Relaxed structures from a DFT study of the reaction SiHCl2* → SiCl2* + H* (decomposition of an adsorbed fragment; the group's H moves to a surface Si atom that is three or more bonds from its site, and its Si atom bonds to a surface Si atom that is bonded to its site) at neighbouring atoms of two dimers in one row (Si-SiHCl2 and Si-H) on otherwise clean Si(001)-2×1

They can include metastable forms and reference structures, such as a clean host or a free molecule. Learned potentials proposed many of the starting structures, and made any amorphous part.

A slab (Cl2H34Si113), relaxed in r2SCAN+rVV10 with the first 64 atoms held:
149
Lattice="15.3748 0 0 0 15.3748 0 0 0 25" pbc="T T F"
H 1.922 0.789 6
H 5.766 0.789 6
H 9.609 0.789 6
H 13.453 0.789 6
H 1.922 3.055 6
H 5.766 3.055 6
H 9.609 3.055 6
H 13.453 3.055 6
H 1.922 4.633 6
H 5.766 4.633 6
H 9.609 4.633 6
H 13.453 4.633 6
H 1.922 6.899 6
H 5.766 6.899 6
H 9.609 6.899 6
H 13.453 6.899 6
H 1.922 8.476 6
H 5.766 8.476 6
H 9.609 8.476 6
H 13.453 8.476 6
H 1.922 10.742 6
H 5.766 10.742 6
H 9.609 10.742 6
H 13.453 10.742 6
H 1.922 12.32 6
H 5.766 12.32 6
H 9.609 12.32 6
H 13.453 12.32 6
H 1.922 14.586 6
H 5.766 14.586 6
H 9.609 14.586 6
H 13.453 14.586 6
Si 1.922 1.922 6.968
Si 5.766 1.922 6.968
Si 9.609 1.922 6.968
Si 13.453 1.922 6.968
Si 1.922 5.766 6.968
Si 5.766 5.766 6.968
Si 9.609 5.766 6.968
Si 13.453 5.766 6.968
Si 1.922 9.609 6.968
Si 5.766 9.609 6.968
Si 9.609 9.609 6.968
Si 13.453 9.609 6.968
Si 1.922 13.453 6.968
Si 5.766 13.453 6.968
Si 9.609 13.453 6.968
Si 13.453 13.453 6.968
Si 0 1.922 8.327
Si 3.844 1.922 8.327
Si 7.687 1.922 8.327
Si 11.531 1.922 8.327
Si 0 5.766 8.327
Si 3.844 5.766 8.327
Si 7.687 5.766 8.327
Si 11.531 5.766 8.327
Si 0 9.609 8.327
Si 3.844 9.609 8.327
Si 7.687 9.609 8.327
Si 11.531 9.609 8.327
Si 0 13.453 8.327
Si 3.844 13.453 8.327
Si 7.687 13.453 8.327
Si 11.531 13.453 8.327
Si 3.863 0.001 9.684
Si 11.545 0.001 9.685
Si 15.319 0.002 9.674
Si 3.9 3.841 9.677
Si 7.668 3.841 9.681
Si 11.59 3.842 9.686
Si 15.352 3.843 9.689
Si 3.866 7.687 9.683
Si 7.653 7.698 9.7
Si 11.561 7.693 9.687
Si 15.322 7.685 9.677
Si 3.901 11.532 9.677
Si 7.662 11.53 9.681
Si 11.579 11.528 9.689
Si 15.353 11.529 9.685
Si 7.625 15.373 9.683
Si 1.894 0.002 10.939
Si 9.578 0.014 10.948
Si 1.95 3.843 10.941
Si 9.632 3.852 10.942
Si 1.898 7.682 10.94
Si 1.948 11.53 10.939
Si 9.618 7.724 10.978
Si 9.62 11.529 10.953
Si 5.738 0 11.143
Si 13.434 0.011 11.123
Si 5.785 3.832 11.127
Si 5.745 7.684 11.134
Si 13.444 7.67 11.135
Si 5.782 11.532 11.134
Si 13.471 11.517 11.14
Si 13.474 3.846 11.151
Si 9.658 5.777 12.247
Si 1.922 1.922 12.267
Si 9.6 1.935 12.286
Si 1.922 5.763 12.273
Si 1.924 9.607 12.263
Si 9.6 9.654 12.341
Si 1.924 13.453 12.263
Si 9.554 13.456 12.254
Si 5.753 5.752 12.523
Si 5.747 9.604 12.537
Si 13.476 9.588 12.542
Si 5.76 13.452 12.546
Si 13.492 13.46 12.509
Si 5.764 1.922 12.554
Si 13.453 1.916 12.552
Si 13.435 5.762 12.566
Si 7.803 5.793 13.714
Si 11.458 13.44 13.724
Si 0.108 1.813 13.804
Si 7.784 1.812 13.826
Si 3.736 2.029 13.805
Si 11.425 2.017 13.81
Si 3.743 5.65 13.804
Si 11.397 5.732 13.805
Si 0.1 5.868 13.802
Si 0.118 9.486 13.804
Si 11.486 9.452 13.843
Si 7.755 9.584 13.796
Si 3.732 9.713 13.798
Si 3.736 13.345 13.799
Si 7.785 13.514 13.792
Si 0.116 13.562 13.803
Si 2.854 -0.001 14.539
Si 10.472 0.015 14.538
Si 0.992 3.843 14.538
Si 2.86 7.679 14.538
Si 0.988 11.524 14.532
Si 8.716 3.819 14.56
Si 10.689 11.462 14.645
Si 8.494 7.667 14.961
Si 8.324 11.541 14.964
Si 10.94 3.86 15.22
Si 10.901 7.606 15.165
Si 0.628 0 15.266
Si 3.217 3.84 15.267
Si 0.637 7.675 15.265
Si 3.211 11.529 15.256
Si 8.259 15.342 15.25
H 7.97 11.569 16.41
H 5.911 7.584 16.885
Si 7.384 7.434 16.991
Cl 7.722 5.534 17.722
Cl 8.034 8.811 18.367

A slab (Cl2H34Si113), relaxed in r2SCAN+rVV10 with the first 64 atoms held:
149
Lattice="15.3748 0 0 0 15.3748 0 0 0 25" pbc="T T F"
H 1.922 0.789 6
H 5.766 0.789 6
H 9.609 0.789 6
H 13.453 0.789 6
H 1.922 3.055 6
H 5.766 3.055 6
H 9.609 3.055 6
H 13.453 3.055 6
H 1.922 4.633 6
H 5.766 4.633 6
H 9.609 4.633 6
H 13.453 4.633 6
H 1.922 6.899 6
H 5.766 6.899 6
H 9.609 6.899 6
H 13.453 6.899 6
H 1.922 8.476 6
H 5.766 8.476 6
H 9.609 8.476 6
H 13.453 8.476 6
H 1.922 10.742 6
H 5.766 10.742 6
H 9.609 10.742 6
H 13.453 10.742 6
H 1.922 12.32 6
H 5.766 12.32 6
H 9.609 12.32 6
H 13.453 12.32 6
H 1.922 14.586 6
H 5.766 14.586 6
H 9.609 14.586 6
H 13.453 14.586 6
Si 1.922 1.922 6.968
Si 5.766 1.922 6.968
Si 9.609 1.922 6.968
Si 13.453 1.922 6.968
Si 1.922 5.766 6.968
Si 5.766 5.766 6.968
Si 9.609 5.766 6.968
Si 13.453 5.766 6.968
Si 1.922 9.609 6.968
Si 5.766 9.609 6.968
Si 9.609 9.609 6.968
Si 13.453 9.609 6.968
Si 1.922 13.453 6.968
Si 5.766 13.453 6.968
Si 9.609 13.453 6.968
Si 13.453 13.453 6.968
Si 0 1.922 8.327
Si 3.844 1.922 8.327
Si 7.687 1.922 8.327
Si 11.531 1.922 8.327
Si 0 5.766 8.327
Si 3.844 5.766 8.327
Si 7.687 5.766 8.327
Si 11.531 5.766 8.327
Si 0 9.609 8.327
Si 3.844 9.609 8.327
Si 7.687 9.609 8.327
Si 11.531 9.609 8.327
Si 0 13.453 8.327
Si 3.844 13.453 8.327
Si 7.687 13.453 8.327
Si 11.531 13.453 8.327
Si 3.864 0.001 9.687
Si 7.629 -0.001 9.687
Si 11.543 0.002 9.689
Si 15.315 0.002 9.679
Si 3.9 3.84 9.676
Si 7.67 3.842 9.682
Si 11.589 3.843 9.685
Si 15.354 3.843 9.687
Si 3.864 7.687 9.683
Si 7.642 7.69 9.689
Si 11.556 7.69 9.683
Si 15.317 7.686 9.68
Si 3.903 11.533 9.678
Si 7.667 11.53 9.684
Si 11.583 11.529 9.686
Si 15.356 11.531 9.685
Si 1.892 0 10.939
Si 1.95 3.843 10.939
Si 9.633 3.845 10.946
Si 1.895 7.686 10.94
Si 1.951 11.532 10.939
Si 9.579 0.001 10.959
Si 9.601 7.706 10.955
Si 9.628 11.527 10.953
Si 13.428 0.008 11.132
Si 5.785 3.83 11.126
Si 13.477 3.844 11.145
Si 5.744 7.689 11.133
Si 13.435 7.68 11.137
Si 5.785 11.538 11.134
Si 13.475 11.529 11.137
Si 5.741 15.372 11.147
Si 1.922 1.922 12.267
Si 9.604 1.93 12.287
Si 1.923 5.764 12.268
Si 9.649 5.774 12.251
Si 1.924 9.609 12.264
Si 9.608 9.618 12.293
Si 9.574 13.447 12.271
Si 1.924 13.454 12.267
Si 5.744 5.752 12.517
Si 5.754 9.613 12.535
Si 13.469 9.605 12.539
Si 13.471 13.46 12.53
Si 5.766 1.922 12.555
Si 13.451 1.921 12.554
Si 13.45 5.763 12.555
Si 5.772 13.453 12.556
Si 7.789 5.778 13.716
Si 0.107 1.814 13.804
Si 7.786 1.812 13.829
Si 3.736 2.029 13.804
Si 11.426 2.035 13.817
Si 3.738 5.652 13.803
Si 11.417 5.684 13.798
Si 0.107 5.87 13.801
Si 0.113 9.497 13.801
Si 7.781 9.623 13.771
Si 11.445 9.608 13.786
Si 3.737 9.719 13.799
Si 3.74 13.346 13.8
Si 11.437 13.423 13.759
Si 7.803 13.508 13.804
Si 0.11 13.563 13.803
Si 10.497 0.029 14.541
Si 0.994 3.843 14.538
Si 2.861 7.686 14.534
Si 0.99 11.53 14.535
Si 2.853 15.373 14.538
Si 8.718 3.815 14.565
Si 8.433 7.68 14.94
Si 10.825 7.657 14.918
Si 10.761 11.527 14.951
Si 8.362 11.551 14.995
Si 8.283 15.348 15.244
Si 0.629 0.001 15.264
Si 3.219 3.841 15.267
Si 10.943 3.858 15.26
Si 0.638 7.683 15.259
Si 3.214 11.533 15.259
H 7.848 11.541 16.394
Si 7.505 7.488 17.063
H 6.042 7.722 17.099
Cl 7.811 5.57 17.753
Cl 8.371 8.82 18.36

A slab (Cl2H34Si113), relaxed in r2SCAN+rVV10 with the first 64 atoms held:
149
Lattice="15.3748 0 0 0 15.3748 0 0 0 25" pbc="T T F"
H 1.922 0.789 6
H 5.766 0.789 6
H 9.609 0.789 6
H 13.453 0.789 6
H 1.922 3.055 6
H 5.766 3.055 6
H 9.609 3.055 6
H 13.453 3.055 6
H 1.922 4.633 6
H 5.766 4.633 6
H 9.609 4.633 6
H 13.453 4.633 6
H 1.922 6.899 6
H 5.766 6.899 6
H 9.609 6.899 6
H 13.453 6.899 6
H 1.922 8.476 6
H 5.766 8.476 6
H 9.609 8.476 6
H 13.453 8.476 6
H 1.922 10.742 6
H 5.766 10.742 6
H 9.609 10.742 6
H 13.453 10.742 6
H 1.922 12.32 6
H 5.766 12.32 6
H 9.609 12.32 6
H 13.453 12.32 6
H 1.922 14.586 6
H 5.766 14.586 6
H 9.609 14.586 6
H 13.453 14.586 6
Si 1.922 1.922 6.968
Si 5.766 1.922 6.968
Si 9.609 1.922 6.968
Si 13.453 1.922 6.968
Si 1.922 5.766 6.968
Si 5.766 5.766 6.968
Si 9.609 5.766 6.968
Si 13.453 5.766 6.968
Si 1.922 9.609 6.968
Si 5.766 9.609 6.968
Si 9.609 9.609 6.968
Si 13.453 9.609 6.968
Si 1.922 13.453 6.968
Si 5.766 13.453 6.968
Si 9.609 13.453 6.968
Si 13.453 13.453 6.968
Si 0 1.922 8.327
Si 3.844 1.922 8.327
Si 7.687 1.922 8.327
Si 11.531 1.922 8.327
Si 0 5.766 8.327
Si 3.844 5.766 8.327
Si 7.687 5.766 8.327
Si 11.531 5.766 8.327
Si 0 9.609 8.327
Si 3.844 9.609 8.327
Si 7.687 9.609 8.327
Si 11.531 9.609 8.327
Si 0 13.453 8.327
Si 3.844 13.453 8.327
Si 7.687 13.453 8.327
Si 11.531 13.453 8.327
Si 3.864 0 9.689
Si 7.628 -0.001 9.687
Si 11.542 0.002 9.69
Si 15.31 0.001 9.682
Si 3.898 3.84 9.673
Si 7.665 3.845 9.68
Si 11.59 3.844 9.683
Si 15.357 3.842 9.681
Si 3.86 7.688 9.681
Si 7.631 7.69 9.682
Si 11.552 7.689 9.683
Si 15.313 7.688 9.679
Si 3.908 11.533 9.677
Si 7.681 11.525 9.698
Si 11.592 11.528 9.688
Si 15.362 11.533 9.684
Si 1.949 3.842 10.937
Si 9.631 3.835 10.94
Si 1.893 7.69 10.938
Si 9.589 7.708 10.943
Si 1.957 11.537 10.939
Si 1.891 15.373 10.939
Si 9.651 11.524 10.975
Si 9.577 15.365 10.957
Si 13.423 0.001 11.141
Si 5.779 3.827 11.122
Si 13.482 3.836 11.135
Si 5.739 7.696 11.133
Si 13.429 7.692 11.138
Si 5.787 11.543 11.135
Si 13.486 11.543 11.136
Si 5.742 15.366 11.149
Si 9.617 5.776 12.238
Si 1.921 1.921 12.265
Si 9.604 1.925 12.282
Si 1.918 5.766 12.26
Si 1.924 9.612 12.262
Si 9.606 9.589 12.316
Si 1.925 13.455 12.273
Si 9.59 13.451 12.289
Si 5.761 1.92 12.55
Si 5.723 5.752 12.506
Si 13.467 5.76 12.53
Si 5.75 9.621 12.536
Si 13.471 9.621 12.538
Si 13.448 1.921 12.554
Si 5.785 13.449 12.568
Si 13.447 13.459 12.552
Si 7.756 5.767 13.716
Si 0.106 1.812 13.801
Si 7.779 1.794 13.821
Si 3.734 2.027 13.801
Si 11.42 2.03 13.808
Si 3.726 5.654 13.801
Si 11.436 5.65 13.762
Si 0.108 5.87 13.798
Si 0.114 9.51 13.797
Si 3.734 9.724 13.802
Si 7.771 9.669 13.778
Si 11.475 9.77 13.831
Si 3.746 13.345 13.803
Si 11.42 13.36 13.804
Si 7.819 13.483 13.814
Si 0.103 13.564 13.803
Si 10.523 -0.001 14.532
Si 0.993 3.84 14.534
Si 2.852 7.691 14.529
Si 0.993 11.539 14.539
Si 2.854 15.371 14.537
Si 8.692 3.802 14.557
Si 10.746 7.717 14.551
Si 8.39 7.693 14.899
Si 8.443 11.552 15.027
Si 8.303 15.339 15.233
Si 0.63 0.001 15.263
Si 3.217 3.841 15.265
Si 10.92 3.858 15.262
Si 0.625 7.689 15.252
Si 3.216 11.536 15.266
Si 10.873 11.561 15.26
H 7.803 11.53 16.376
Si 7.912 7.6 17.175
H 6.553 8.046 17.551
Cl 8.114 5.661 17.833
Cl 9.257 8.805 18.148

A slab (Cl2H34Si113), relaxed in r2SCAN+rVV10 with the first 64 atoms held:
149
Lattice="15.3748 0 0 0 15.3748 0 0 0 25" pbc="T T F"
H 1.922 0.789 6
H 5.766 0.789 6
H 9.609 0.789 6
H 13.453 0.789 6
H 1.922 3.055 6
H 5.766 3.055 6
H 9.609 3.055 6
H 13.453 3.055 6
H 1.922 4.633 6
H 5.766 4.633 6
H 9.609 4.633 6
H 13.453 4.633 6
H 1.922 6.899 6
H 5.766 6.899 6
H 9.609 6.899 6
H 13.453 6.899 6
H 1.922 8.476 6
H 5.766 8.476 6
H 9.609 8.476 6
H 13.453 8.476 6
H 1.922 10.742 6
H 5.766 10.742 6
H 9.609 10.742 6
H 13.453 10.742 6
H 1.922 12.32 6
H 5.766 12.32 6
H 9.609 12.32 6
H 13.453 12.32 6
H 1.922 14.586 6
H 5.766 14.586 6
H 9.609 14.586 6
H 13.453 14.586 6
Si 1.922 1.922 6.968
Si 5.766 1.922 6.968
Si 9.609 1.922 6.968
Si 13.453 1.922 6.968
Si 1.922 5.766 6.968
Si 5.766 5.766 6.968
Si 9.609 5.766 6.968
Si 13.453 5.766 6.968
Si 1.922 9.609 6.968
Si 5.766 9.609 6.968
Si 9.609 9.609 6.968
Si 13.453 9.609 6.968
Si 1.922 13.453 6.968
Si 5.766 13.453 6.968
Si 9.609 13.453 6.968
Si 13.453 13.453 6.968
Si 0 1.922 8.327
Si 3.844 1.922 8.327
Si 7.687 1.922 8.327
Si 11.531 1.922 8.327
Si 0 5.766 8.327
Si 3.844 5.766 8.327
Si 7.687 5.766 8.327
Si 11.531 5.766 8.327
Si 0 9.609 8.327
Si 3.844 9.609 8.327
Si 7.687 9.609 8.327
Si 11.531 9.609 8.327
Si 0 13.453 8.327
Si 3.844 13.453 8.327
Si 7.687 13.453 8.327
Si 11.531 13.453 8.327
Si 3.864 0.001 9.688
Si 7.628 -0.001 9.687
Si 11.542 0.002 9.688
Si 15.315 0.002 9.678
Si 3.9 3.84 9.677
Si 7.67 3.842 9.683
Si 11.589 3.843 9.685
Si 15.354 3.843 9.686
Si 3.864 7.687 9.684
Si 7.641 7.69 9.688
Si 11.555 7.69 9.683
Si 15.317 7.686 9.679
Si 3.904 11.533 9.678
Si 7.668 11.53 9.685
Si 11.583 11.529 9.686
Si 15.357 11.531 9.685
Si 1.892 0.001 10.94
Si 1.95 3.843 10.94
Si 9.634 3.844 10.946
Si 1.895 7.686 10.94
Si 1.952 11.533 10.939
Si 9.579 0 10.958
Si 9.6 7.705 10.955
Si 9.629 11.527 10.954
Si 13.429 0.007 11.131
Si 5.785 3.83 11.127
Si 13.478 3.844 11.144
Si 5.745 7.688 11.134
Si 13.435 7.681 11.136
Si 5.785 11.538 11.135
Si 13.476 11.529 11.136
Si 5.741 15.373 11.148
Si 1.918 1.922 12.268
Si 9.604 1.928 12.286
Si 1.921 5.765 12.268
Si 9.648 5.774 12.252
Si 1.924 9.609 12.264
Si 9.608 9.618 12.293
Si 9.575 13.447 12.272
Si 1.924 13.454 12.267
Si 5.744 5.751 12.519
Si 5.754 9.613 12.536
Si 13.469 9.605 12.538
Si 13.47 13.46 12.529
Si 5.766 1.923 12.558
Si 13.451 1.92 12.551
Si 13.451 5.764 12.553
Si 5.773 13.453 12.557
Si 7.789 5.775 13.719
Si 0.103 1.816 13.806
Si 7.788 1.811 13.831
Si 3.733 2.03 13.803
Si 11.428 2.032 13.812
Si 3.737 5.652 13.804
Si 11.419 5.682 13.796
Si 0.105 5.871 13.802
Si 0.113 9.498 13.801
Si 7.781 9.624 13.773
Si 11.445 9.611 13.785
Si 3.737 9.72 13.799
Si 3.74 13.348 13.8
Si 11.438 13.42 13.76
Si 7.804 13.507 13.804
Si 0.11 13.563 13.802
Si 2.851 -0.001 14.537
Si 10.5 0.027 14.541
Si 0.991 3.844 14.539
Si 2.86 7.687 14.534
Si 0.99 11.531 14.534
Si 8.725 3.812 14.566
Si 8.433 7.679 14.94
Si 10.825 7.656 14.914
Si 10.765 11.527 14.958
Si 8.365 11.551 14.996
Si 8.287 15.347 15.245
Si 0.627 0.001 15.264
Si 3.215 3.842 15.267
Si 10.951 3.855 15.256
Si 0.637 7.684 15.259
Si 3.214 11.534 15.258
H 7.848 11.544 16.393
Si 7.532 7.485 17.075
H 6.065 7.68 17.132
Cl 7.905 5.583 17.777
Cl 8.385 8.852 18.344

A slab (Cl2H34Si113), relaxed in r2SCAN+rVV10 with the first 64 atoms held:
149
Lattice="15.3748 0 0 0 15.3748 0 0 0 25" pbc="T T F"
H 1.922 0.789 6
H 5.766 0.789 6
H 9.609 0.789 6
H 13.453 0.789 6
H 1.922 3.055 6
H 5.766 3.055 6
H 9.609 3.055 6
H 13.453 3.055 6
H 1.922 4.633 6
H 5.766 4.633 6
H 9.609 4.633 6
H 13.453 4.633 6
H 1.922 6.899 6
H 5.766 6.899 6
H 9.609 6.899 6
H 13.453 6.899 6
H 1.922 8.476 6
H 5.766 8.476 6
H 9.609 8.476 6
H 13.453 8.476 6
H 1.922 10.742 6
H 5.766 10.742 6
H 9.609 10.742 6
H 13.453 10.742 6
H 1.922 12.32 6
H 5.766 12.32 6
H 9.609 12.32 6
H 13.453 12.32 6
H 1.922 14.586 6
H 5.766 14.586 6
H 9.609 14.586 6
H 13.453 14.586 6
Si 1.922 1.922 6.968
Si 5.766 1.922 6.968
Si 9.609 1.922 6.968
Si 13.453 1.922 6.968
Si 1.922 5.766 6.968
Si 5.766 5.766 6.968
Si 9.609 5.766 6.968
Si 13.453 5.766 6.968
Si 1.922 9.609 6.968
Si 5.766 9.609 6.968
Si 9.609 9.609 6.968
Si 13.453 9.609 6.968
Si 1.922 13.453 6.968
Si 5.766 13.453 6.968
Si 9.609 13.453 6.968
Si 13.453 13.453 6.968
Si 0 1.922 8.327
Si 3.844 1.922 8.327
Si 7.687 1.922 8.327
Si 11.531 1.922 8.327
Si 0 5.766 8.327
Si 3.844 5.766 8.327
Si 7.687 5.766 8.327
Si 11.531 5.766 8.327
Si 0 9.609 8.327
Si 3.844 9.609 8.327
Si 7.687 9.609 8.327
Si 11.531 9.609 8.327
Si 0 13.453 8.327
Si 3.844 13.453 8.327
Si 7.687 13.453 8.327
Si 11.531 13.453 8.327
Si 3.864 0 9.69
Si 7.627 0 9.687
Si 11.541 0.002 9.69
Si 15.31 0 9.682
Si 3.899 3.84 9.674
Si 7.665 3.845 9.681
Si 11.59 3.844 9.682
Si 15.359 3.842 9.68
Si 3.861 7.688 9.683
Si 7.631 7.69 9.683
Si 11.552 7.689 9.681
Si 15.314 7.688 9.679
Si 3.908 11.533 9.678
Si 7.68 11.525 9.698
Si 11.591 11.528 9.688
Si 15.363 11.533 9.683
Si 1.95 3.84 10.939
Si 9.631 3.839 10.94
Si 1.893 7.688 10.939
Si 9.589 7.709 10.943
Si 1.957 11.535 10.939
Si 1.89 15.373 10.941
Si 9.65 11.526 10.973
Si 9.576 15.366 10.958
Si 13.424 -0.001 11.139
Si 5.78 3.828 11.125
Si 13.483 3.835 11.131
Si 5.74 7.694 11.136
Si 13.429 7.694 11.135
Si 5.787 11.542 11.137
Si 13.486 11.543 11.134
Si 5.742 15.367 11.151
Si 9.621 5.779 12.24
Si 1.918 1.921 12.267
Si 9.603 1.928 12.28
Si 1.917 5.764 12.262
Si 1.923 9.611 12.263
Si 9.607 9.592 12.314
Si 1.924 13.453 12.273
Si 9.59 13.453 12.29
Si 13.45 1.92 12.548
Si 5.725 5.751 12.512
Si 13.469 5.76 12.523
Si 5.75 9.62 12.539
Si 13.469 9.622 12.536
Si 5.762 1.921 12.554
Si 5.785 13.449 12.569
Si 13.445 13.458 12.551
Si 7.761 5.765 13.72
Si 0.101 1.813 13.804
Si 7.782 1.798 13.825
Si 3.732 2.027 13.802
Si 11.423 2.025 13.8
Si 11.444 5.65 13.763
Si 3.725 5.653 13.803
Si 0.105 5.867 13.798
Si 0.112 9.509 13.795
Si 3.732 9.722 13.803
Si 7.774 9.669 13.778
Si 11.473 9.769 13.828
Si 3.745 13.345 13.803
Si 11.42 13.355 13.806
Si 7.82 13.482 13.816
Si 0.101 13.562 13.802
Si 0.99 3.839 14.537
Si 2.845 7.69 14.53
Si 10.75 7.714 14.55
Si 0.989 11.538 14.539
Si 2.853 15.37 14.537
Si 10.526 15.371 14.53
Si 8.706 3.802 14.56
Si 8.395 7.693 14.899
Si 8.447 11.552 15.028
Si 8.307 15.34 15.232
Si 0.628 -0.001 15.261
Si 3.214 3.839 15.267
Si 10.94 3.852 15.257
Si 0.619 7.688 15.251
Si 3.213 11.534 15.264
Si 10.877 11.558 15.266
H 7.807 11.527 16.378
Si 7.957 7.609 17.184
H 6.623 8.092 17.601
Cl 8.124 5.663 17.833
Cl 9.364 8.774 18.12

A slab (Cl2H34Si113), relaxed in r2SCAN+rVV10 with the first 64 atoms held:
149
Lattice="15.3748 0 0 0 15.3748 0 0 0 25" pbc="T T F"
H 1.922 0.789 6
H 5.766 0.789 6
H 9.609 0.789 6
H 13.453 0.789 6
H 1.922 3.055 6
H 5.766 3.055 6
H 9.609 3.055 6
H 13.453 3.055 6
H 1.922 4.633 6
H 5.766 4.633 6
H 9.609 4.633 6
H 13.453 4.633 6
H 1.922 6.899 6
H 5.766 6.899 6
H 9.609 6.899 6
H 13.453 6.899 6
H 1.922 8.476 6
H 5.766 8.476 6
H 9.609 8.476 6
H 13.453 8.476 6
H 1.922 10.742 6
H 5.766 10.742 6
H 9.609 10.742 6
H 13.453 10.742 6
H 1.922 12.32 6
H 5.766 12.32 6
H 9.609 12.32 6
H 13.453 12.32 6
H 1.922 14.586 6
H 5.766 14.586 6
H 9.609 14.586 6
H 13.453 14.586 6
Si 1.922 1.922 6.968
Si 5.766 1.922 6.968
Si 9.609 1.922 6.968
Si 13.453 1.922 6.968
Si 1.922 5.766 6.968
Si 5.766 5.766 6.968
Si 9.609 5.766 6.968
Si 13.453 5.766 6.968
Si 1.922 9.609 6.968
Si 5.766 9.609 6.968
Si 9.609 9.609 6.968
Si 13.453 9.609 6.968
Si 1.922 13.453 6.968
Si 5.766 13.453 6.968
Si 9.609 13.453 6.968
Si 13.453 13.453 6.968
Si 0 1.922 8.327
Si 3.844 1.922 8.327
Si 7.687 1.922 8.327
Si 11.531 1.922 8.327
Si 0 5.766 8.327
Si 3.844 5.766 8.327
Si 7.687 5.766 8.327
Si 11.531 5.766 8.327
Si 0 9.609 8.327
Si 3.844 9.609 8.327
Si 7.687 9.609 8.327
Si 11.531 9.609 8.327
Si 0 13.453 8.327
Si 3.844 13.453 8.327
Si 7.687 13.453 8.327
Si 11.531 13.453 8.327
Si 3.863 0 9.688
Si 7.627 0 9.686
Si 11.544 0.002 9.689
Si 15.31 0.001 9.682
Si 3.897 3.841 9.674
Si 7.663 3.845 9.68
Si 11.59 3.844 9.683
Si 15.357 3.843 9.681
Si 3.859 7.688 9.682
Si 7.631 7.691 9.683
Si 11.553 7.69 9.684
Si 15.314 7.689 9.68
Si 3.908 11.533 9.678
Si 7.681 11.524 9.699
Si 11.592 11.527 9.689
Si 15.363 11.533 9.684
Si 1.891 -0.001 10.94
Si 1.948 3.843 10.939
Si 9.63 3.832 10.939
Si 1.892 7.69 10.939
Si 9.588 7.707 10.944
Si 1.957 11.536 10.94
Si 9.653 11.519 10.977
Si 9.579 15.362 10.953
Si 13.424 0.002 11.141
Si 5.778 3.829 11.124
Si 13.482 3.838 11.135
Si 5.738 7.696 11.134
Si 13.43 7.694 11.139
Si 5.787 11.541 11.137
Si 13.487 11.543 11.137
Si 5.74 15.365 11.147
Si 9.616 5.772 12.235
Si 1.92 1.921 12.265
Si 9.603 1.92 12.277
Si 1.919 5.766 12.262
Si 1.927 9.613 12.263
Si 9.605 9.585 12.323
Si 9.59 13.45 12.285
Si 1.926 13.455 12.274
Si 5.758 1.919 12.547
Si 5.722 5.755 12.508
Si 13.471 5.763 12.53
Si 5.749 9.619 12.54
Si 13.475 9.622 12.541
Si 13.449 1.923 12.554
Si 5.783 13.45 12.566
Si 13.449 13.46 12.552
Si 7.756 5.773 13.717
Si 0.106 1.815 13.802
Si 7.777 1.789 13.814
Si 3.732 2.028 13.802
Si 11.418 2.03 13.806
Si 3.725 5.657 13.803
Si 11.436 5.66 13.755
Si 0.11 5.875 13.802
Si 0.119 9.508 13.8
Si 3.733 9.722 13.803
Si 7.767 9.665 13.783
Si 11.481 9.772 13.836
Si 3.746 13.345 13.805
Si 11.421 13.368 13.799
Si 7.818 13.484 13.807
Si 0.104 13.564 13.804
Si 10.518 0.002 14.532
Si 0.993 3.843 14.534
Si 8.69 3.799 14.534
Si 2.855 7.692 14.539
Si 0.996 11.539 14.539
Si 2.854 15.37 14.539
Si 10.753 7.722 14.565
Si 8.401 7.695 14.906
Si 8.431 11.556 15.025
Si 10.91 3.864 15.245
Si 10.862 11.569 15.244
Si 8.299 15.338 15.233
Si 0.629 0.002 15.262
Si 3.217 3.843 15.265
Si 0.625 7.691 15.264
Si 3.218 11.534 15.266
H 7.795 11.551 16.373
Si 7.666 7.627 17.109
Cl 5.664 8.126 17.069
H 7.769 6.314 17.783
Cl 8.689 8.997 18.238
